Calculations on the (101̄0) LaY surface (space group #194) (film thickness 12.7 Å) with GGA-PBE yield a density of states within about 0.2 eV of the Fermi level of 1.797 states/eV per atom.